Compound; Symmetry; Case; Method; Remark; Result
gaseous WBr2F3; -; -; ωB97X-D3(BJ); -; dipole moment 0.47 D
a-InGaZnO (In:Ga:Zn = 4:1:1); -; "Zn atom (bonded to 4 O; 3.94 Å from the defect) at an O vacancy (charge +2; the missing O was bonded to 2 In and 1 Ga; nearest metals In at 2.5 Å, Ga at 2.6 Å, In at 2.6 Å, In at 3.2 Å and In at 3.5 Å)"; HSE06 on r2SCAN geometries; "such values missed their lab check; a learned potential made the glass"; quadrupole coupling C_Q of ⁶⁷Zn 7.9 MHz
uncoated MgO(100) substrate; -; ordered monolayer of the carboxylic acid C13H26O2 (R-COOH → RCOO* + H*, R = dodecyl, H* on a surface anion), 4.55 molecules per nm², 2 per cell; optB88-vdW on rev-vdW-DF2 geometries; "this kind of calculation missed its lab check; such changes were mostly too negative"; change in work function on coating (the step in the vacuum level, with no band bending) 0.78 eV
initial complex of Hf(CH3)3F with Al(CH3)3 on the gas-phase ligand-exchange pathway to Hf(CH3)4 + Al(CH3)2F; -; singlet; PW6B95-D3(BJ)//ωB97X-D3(BJ); not checked against measurements; enthalpy at 298 K relative to the separated reactants -78.6 kJ/mol
O on Te's site beside O on Te's site across the layer in free-standing monolayer 2H-MoTe2; -; -; r2SCAN+rVV10; "a lower bound, as the guest's own compounds aren't counted; not checked against measurements"; "formation energy when neutral (Mo-rich, with O from O2 gas) -4.76 eV; formation energy when neutral (Te-rich, with O from O2 gas) -4.09 eV"
titanium monosilicide; Pnma; freestanding 1.95 nm (100) film, 24 atomic layers, both faces Ti-terminated and cut 0.86 Å above the next Si layer, 300 K, current along [010]; RPBE on rescaled r2SCAN geometries; "not checked against measurements; very sensitive to the Fermi level"; "ballistic conductance per width (Fermi level shifted by -0.2 eV) 8.17 G₀/nm; ballistic conductance per width (Fermi level shifted by -0.1 eV) 6.48 G₀/nm; ballistic conductance per width (Fermi level shifted by +0.1 eV) 5.94 G₀/nm; ballistic conductance per width (Fermi level shifted by +0.2 eV) 5.33 G₀/nm"
4-atom Ti cluster on the bare RuAl(110) surface; -; unreacted with the surface; r2SCAN+rVV10; "this method missed its lab check; the slab's magnetism may be an artefact"; energy of the heaped or upright form less the flat-lying form 3.01 eV
a free-standing (111) film of 5 cation layers cut from non-polar orthorhombic (Pbcn) ZrO2; -; indexed on a 5.0 × 5.6 × 5.2 Å cell, with 1 HF taken up on each face per 48 Å² cell; one-shot HSE06 on r2SCAN+rVV10 orbitals and geometries; "not checked against measurements; the Pbcn crystal isn't quite a minimum; the bare film is only metastable; it may have no barrier to the lower form; only metastable"; energy change from the bare film (per HF taken up, negative if favorable) -1.969 eV